At the r²SCANh level, rhombohedral ordered Sn0.75Ge0.25S (R3, #146) shows a high-frequency relative permittivity of 8.23, a wavenumber of the lowest optical phonon at the Γ point of 59 cm-1 and a frequency of the highest optical mode at the Γ point (LO–TO splitting included) of 314 cm-1.
According to DFT-r2SCAN, Sc2Tc3Ru (P63/mmc) has a magnetization M of 0.0 μB/atom.